Calculated properties

At the r2SCAN meta-GGA level, orthorhombic AlDyO3 shows a Wulff-averaged surface energy of 1.75 J/m^2, a surface area fraction of the dominant form on the equilibrium crystal shape of 52 %, a Wulff shape flatness of 1.02, an elongation of the equilibrium morphology of 1.07, a degree of sphericity of the equilibrium crystal habit of 0.94 and a formation energy E_f of 5 nm NPs of -3.529 eV/atom. According to r²SCAN+rVV10, SnPbTe2 [P4/m, No. 83] has a Wulff-averaged surface energy of 0.24 J/m^2, a Wulff shape flatness of 1, an elongation of the equilibrium morphology of 1.95, a degree of sphericity of the equilibrium crystal habit of 0.83 and a formation energy E_f of 5 nm NPs of -0.181 eV/atom. At the r2SCAN meta-GGA level, Nb6Ba4O13 [I4/mmm, No. 139] shows a Wulff-averaged surface energy of 0.82 J/m^2, a surface area fraction of the dominant form on the equilibrium crystal shape of 56 %, a Wulff shape flatness of 2.59, an elongation of the equilibrium morphology of 1 and a formation energy E_f of 5 nm NPs of -2.765 eV/atom. According to r2SCAN meta-GGA, TaNdO4 [I222, No. 23] has a Wulff-averaged surface energy of 0.72 J/m^2, a surface area fraction of the dominant form on the equilibrium crystal shape of 56 %, a Wulff shape flatness of 1.3, an elongation of the equilibrium morphology of 1.07, a degree of sphericity of the equilibrium crystal habit of 0.86 and a formation energy E_f of 5 nm NPs of -3.321 eV/atom. At the DFT (PBEsol) level, rocksalt ScN shows a Wulff-averaged surface energy of 1.35 J/m^2, a surface area fraction of the dominant form on the equilibrium crystal shape of 100 %, a Wulff shape flatness of 1, an elongation of the equilibrium morphology of 1, a degree of sphericity of the equilibrium crystal habit of 0.81 and a formation energy E_f of 5 nm NPs of -1.934 eV/atom. According to r2SCAN meta-GGA, Pt7Y5Se2 [I4/mmm, No. 139] has a Wulff-averaged surface energy of 0.72 J/m^2, a surface area fraction of the dominant form on the equilibrium crystal shape of 63 %, a Wulff shape flatness of 3.35, an elongation of the equilibrium morphology of 1, a degree of sphericity of the equilibrium crystal habit of 0.71 and a formation energy E_f of 5 nm NPs of -1.282 eV/atom. At the r2SCAN meta-GGA level, Ta3Ge [I-4, No. 82] (face: (0 0 1)) shows a Wulff-averaged surface energy of 2.45 J/m^2, a surface area fraction of the dominant form on the equilibrium crystal shape of 28 %, a Wulff shape flatness of 1, an elongation of the equilibrium morphology of 1.05, a degree of sphericity of the equilibrium crystal habit of 0.97 and a formation energy E_f of 5 nm NPs of 0.018 eV/atom. At the r2SCAN meta-GGA level, Ru6Ni3Ca3KP9 [Fmmm, No. 69] shows a Wulff-averaged surface energy of 0.60 J/m^2, a surface area fraction of the dominant form on the equilibrium crystal shape of 69 %, a Wulff shape flatness of 5.05, an elongation of the equilibrium morphology of 1, a degree of sphericity of the equilibrium crystal habit of 0.63 and a formation energy E_f of 5 nm NPs of -0.751 eV/atom. At the r²SCAN+U level, Rb2NaFeF6 [Fm-3m] shows a Wulff-averaged surface energy of 0.51 J/m^2, a Wulff shape flatness of 1, an elongation of the equilibrium morphology of 1, a degree of sphericity of the equilibrium crystal habit of 0.98 and a formation energy E_f of 5 nm NPs of -2.916 eV/atom. At the r2SCAN meta-GGA level, CaTi4Sn3O12 [Pmmn] shows a Wulff-averaged surface energy of 0.61 J/m^2, a surface area fraction of the dominant form on the equilibrium crystal shape of 40 %, a Wulff shape flatness of 1.03, an elongation of the equilibrium morphology of 1.18, a degree of sphericity of the equilibrium crystal habit of 0.86 and a formation energy E_f of 5 nm NPs of -2.619 eV/atom. According to r2SCAN meta-GGA, LiTaMo3S8 [P63/mmc] (face: (0 0 1)) has a Wulff-averaged surface energy of 0.43 J/m^2, a Wulff shape flatness of 6.13, an elongation of the equilibrium morphology of 1 and a formation energy E_f of 5 nm NPs of -1.038 eV/atom. According to r2SCAN meta-GGA, Hf5O9S [P21/c, No. 14] has a Wulff-averaged surface energy of 0.93 J/m^2, a surface area fraction of the dominant form on the equilibrium crystal shape of 51 %, a Wulff shape flatness of 2.16, an elongation of the equilibrium morphology of 1.06, a degree of sphericity of the equilibrium crystal habit of 0.77 and a formation energy E_f of 5 nm NPs of -3.454 eV/atom. According to r²SCAN+rVV10, InLaTe2 [R-3m, No. 166] has a Wulff-averaged surface energy of 0.37 J/m^2, a surface area fraction of the dominant form on the equilibrium crystal shape of 44 %, a Wulff shape flatness of 1.78, an elongation of the equilibrium morphology of 1, a degree of sphericity of the equilibrium crystal habit of 0.85 and a formation energy E_f of 5 nm NPs of -1.097 eV/atom. At the r²SCAN+rVV10 level, CuHf2Si2PSe [P4/nmm, No. 129] shows a Wulff-averaged surface energy of 0.74 J/m^2, a surface area fraction of the dominant form on the equilibrium crystal shape of 71 %, a Wulff shape flatness of 5.25, an elongation of the equilibrium morphology of 1, a degree of sphericity of the equilibrium crystal habit of 0.62 and a formation energy E_f of 5 nm NPs of -0.755 eV/atom. According to r²SCAN+rVV10, Na2ZnSiSe4 [I-42m] has a Wulff-averaged surface energy of 0.41 J/m^2, a surface area fraction of the dominant form on the equilibrium crystal shape of 40 %, a Wulff shape flatness of 1, an elongation of the equilibrium morphology of 2.09, a degree of sphericity of the equilibrium crystal habit of 0.89 and a formation energy E_f of 5 nm NPs of -0.860 eV/atom. According to r²SCAN+rVV10, La4SbO4Cl2 [I4/mmm, No. 139] has a Wulff-averaged surface energy of 0.62 J/m^2, a surface area fraction of the dominant form on the equilibrium crystal shape of 46 %, a Wulff shape flatness of 2.32, an elongation of the equilibrium morphology of 1, a degree of sphericity of the equilibrium crystal habit of 0.80 and a formation energy E_f of 5 nm NPs of -3.191 eV/atom. At the r2SCAN meta-GGA level, Ni2Y3Si2I [P63/mmc, No. 194] shows a Wulff-averaged surface energy of 0.66 J/m^2, a surface area fraction of the dominant form on the equilibrium crystal shape of 64 %, a Wulff shape flatness of 3.71, an elongation of the equilibrium morphology of 1, a degree of sphericity of the equilibrium crystal habit of 0.70 and a formation energy E_f of 5 nm NPs of -0.830 eV/atom. According to r2SCAN meta-GGA, ZrO2 [P21/m] has a Wulff-averaged surface energy of 0.63 J/m^2, a surface area fraction of the dominant form on the equilibrium crystal shape of 62 %, a Wulff shape flatness of 2.77, an elongation of the equilibrium morphology of 1.77, a degree of sphericity of the equilibrium crystal habit of 0.67 and a formation energy E_f of 5 nm NPs of -3.586 eV/atom. In the lab, ZrO2 (monoclinic, P21/c) shows a mean surface energy of 2.9 J/m² (surface enthalpy, hydrated surface, averaged over facets, calorimetry on nanoparticles). At the r²SCAN+rVV10 level, Ba4Se3 [R-3m, No. 166] shows a Wulff-averaged surface energy of 0.40 J/m^2, a Wulff shape flatness of 1.19, an elongation of the equilibrium morphology of 1 and a formation energy E_f of 5 nm NPs of -1.871 eV/atom. According to r2SCAN meta-GGA, Pd5Sb [C2/m] has a Wulff-averaged surface energy of 1.35 J/m^2, a surface area fraction of the dominant form on the equilibrium crystal shape of 27 %, a Wulff shape flatness of 1.02, an elongation of the equilibrium morphology of 1.01, a degree of sphericity of the equilibrium crystal habit of 0.94 and a formation energy E_f of 5 nm NPs of -0.145 eV/atom. At the r²SCAN+U level, 2H-YCuO2 [P63/mmc] shows a Wulff-averaged surface energy of 1.05 J/m^2, a surface area fraction of the dominant form on the equilibrium crystal shape of 59 %, a Wulff shape flatness of 1, an elongation of the equilibrium morphology of 1.56, a degree of sphericity of the equilibrium crystal habit of 0.92 and a formation energy E_f of 5 nm NPs of -2.544 eV/atom. According to r2SCAN meta-GGA, V12N13 [P-6m2] has a Wulff-averaged surface energy of 1.11 J/m^2, a surface area fraction of the dominant form on the equilibrium crystal shape of 73 % and an elongation of the equilibrium morphology of 1. According to r²SCAN+rVV10, Ga12La5CaBa2 [R-3m, No. 166] has a Wulff-averaged surface energy of 0.77 J/m^2, a surface area fraction of the dominant form on the equilibrium crystal shape of 54 %, a Wulff shape flatness of 2.37, an elongation of the equilibrium morphology of 1 and a formation energy E_f of 5 nm NPs of -0.498 eV/atom. At the r2SCAN meta-GGA level, VNb3O10 [P-4, No. 81] shows a Wulff-averaged surface energy of 0.59 J/m^2, a surface area fraction of the dominant form on the equilibrium crystal shape of 40 %, a Wulff shape flatness of 2.22, an elongation of the equilibrium morphology of 1, a degree of sphericity of the equilibrium crystal habit of 0.83 and a formation energy E_f of 5 nm NPs of -2.693 eV/atom. According to r2SCAN meta-GGA, Ca2C3 [C2/m, No. 12] has a Wulff-averaged surface energy of 0.86 J/m^2, a surface area fraction of the dominant form on the equilibrium crystal shape of 31 %, a Wulff shape flatness of 1.18, an elongation of the equilibrium morphology of 1.25, a degree of sphericity of the equilibrium crystal habit of 0.83 and a formation energy E_f of 5 nm NPs of -0.167 eV/atom. According to r2SCAN meta-GGA, rhombohedral GaLaO3 has a Wulff-averaged surface energy of 1.22 J/m^2, a surface area fraction of the dominant form on the equilibrium crystal shape of 42 %, a Wulff shape flatness of 1, an elongation of the equilibrium morphology of 1.02, a degree of sphericity of the equilibrium crystal habit of 0.94 and a formation energy E_f of 5 nm NPs of -2.851 eV/atom. At the r2SCAN meta-GGA level, AlScO3 [C2/m, No. 12] shows a Wulff-averaged surface energy of 1.05 J/m^2, a surface area fraction of the dominant form on the equilibrium crystal shape of 46 %, a Wulff shape flatness of 1.8, an elongation of the equilibrium morphology of 1.31, a degree of sphericity of the equilibrium crystal habit of 0.80 and a formation energy E_f of 5 nm NPs of -3.443 eV/atom. At the r2SCAN meta-GGA level, Zn2GaO5B [Pbam, No. 55] (remark: with most of the surface rearranged) shows a Wulff-averaged surface energy of 1.11 J/m^2, a surface area fraction of the dominant form on the equilibrium crystal shape of 36 %, a Wulff shape flatness of 1.46, an elongation of the equilibrium morphology of 1.41, a degree of sphericity of the equilibrium crystal habit of 0.86 and a formation energy E_f of 5 nm NPs of -1.942 eV/atom. At the r2SCAN meta-GGA level, rutile (TiO2) shows a Wulff-averaged surface energy of 0.98 J/m^2, a surface area fraction of the dominant form on the equilibrium crystal shape of 46 %, a Wulff shape flatness of 1, an elongation of the equilibrium morphology of 1.61, a degree of sphericity of the equilibrium crystal habit of 0.91 and a formation energy E_f of 5 nm NPs of -3.229 eV/atom. Experimentally, it has a mean surface energy of 2.2 J/m² (rutile, surface enthalpy). According to r2SCAN meta-GGA, Ti2Al2CsF15 [R-3c, No. 167] (remark: with most of the surface rearranged) has a Wulff-averaged surface energy of 0.33 J/m^2, a surface area fraction of the dominant form on the equilibrium crystal shape of 64 %, a Wulff shape flatness of 1.18, an elongation of the equilibrium morphology of 1, a degree of sphericity of the equilibrium crystal habit of 0.84 and a formation energy E_f of 5 nm NPs of -3.668 eV/atom. According to r2SCAN meta-GGA, Zr5Os4 [I-43m] has a Wulff-averaged surface energy of 2.25 J/m^2, a Wulff shape flatness of 1, an elongation of the equilibrium morphology of 1, a degree of sphericity of the equilibrium crystal habit of 0.97 and a formation energy E_f of 5 nm NPs of -0.200 eV/atom. At the r2SCAN meta-GGA level, villiaumite (NaF) shows a Wulff-averaged surface energy of 0.38 J/m^2, a surface area fraction of the dominant form on the equilibrium crystal shape of 100 %, a Wulff shape flatness of 1, an elongation of the equilibrium morphology of 1, a degree of sphericity of the equilibrium crystal habit of 0.81 and a formation energy E_f of 5 nm NPs of -2.936 eV/atom.